Calculated properties

AlSi8As (R3m) (temperature: 300, grain: 20) was studied in r2SCAN+rVV10, where its phonon thermal conductivity along the c axis at 300 K from r2SCAN Boltzmann transport calculations equals 33.12 W/m·K.
Within r2SCAN+rVV10, CsBa2GaTe4 (Pnma) (temperature: 300) is found to have a phonon thermal conductivity along the c axis at 300 K from r2SCAN Boltzmann transport calculations of 0.28 W/m·K.
Within r2SCAN, K3Ba4AgHf4Ta4O24 (P-43m) (temperature: 300) is found to have a phonon thermal conductivity along the c axis at 300 K from r2SCAN Boltzmann transport calculations of 5.38 W/m·K.
Within r2SCAN+rVV10, BaMgHgSb2 (Pnma) (temperature: 300) is found to have a phonon thermal conductivity along the c axis at 300 K from r2SCAN Boltzmann transport calculations of 0.38 W/m·K.